{"formula": "BN glass (ρ = 2.188 g/cm³)", "xc": "r2SCAN", "remark": "a learned potential made the glass", "static dielectric constant ε_0": 5.858}
{"formula": "silicon phosphorus calcium oxide glass (Si0.71P0.18Ca0.11O1.98)", "xc": "r²SCAN+rVV10", "remark": "a learned potential made the glass", "Born effective charge averaged over Ca atoms [e]": 2.36, "Born effective charge averaged over O atoms [e]": -1.60, "Born effective charge averaged over P atoms [e]": 3.39, "Born effective charge averaged over Si atoms [e]": 3.26}
{"formula": "silicon potassium sodium oxide glass (Si0.55K0.3Na0.15O1.325)", "xc": "r²SCAN+rVV10", "remark": "a learned potential made the glass; this method failed its lab check; its conductivities tend to be low", "Allen–Feldman κ at 600 K [W/m-K]": 0.695}
{"formula": "magnesium aluminum silicon oxide glass (Mg0.52Al0.35Si0.13O1.305)", "xc": "a learned potential", "volumetric mass density [g cm⁻³]": 2.839, "total atomic number density [atoms/nm³]": 84.545, "average cation coordination": 4.499}